the reaction SiH2Cl2* → SiHCl2* + H* on Co/Si-terminated CoSi(100) precovered with 2.6 acac per nm², 1.56 nm² cell, acac: acetylacetonate
functional: optB88-vdW//rev-vdW-DF2
remark: the same calculation in rev-vdW-DF2 missed its lab check on clean surfaces' barriers; it may split as it lands
activation energy from the adsorbed reactant: 0.37 eV

bare monoclinic ZrO2(-111), surface Zr atom (bonded to 6 O, and to Br of the adsorbate; 0.8 Å below the adsorbate-free surface's top heavy atom) beside reacted Br2 (split into Br (on Zr) and Br (on O and Zr)), coverage 0.75 per nm²
functional: PBEsol ΔSCF on r2SCAN+rVV10 geometries
remark: its lab check passed, but had no case like this; other products may be lower; less sure for a transition metal in a compound
E_B(Zr 3d5/2) − E_B(substrate Zr 3d5/2): -0.09 eV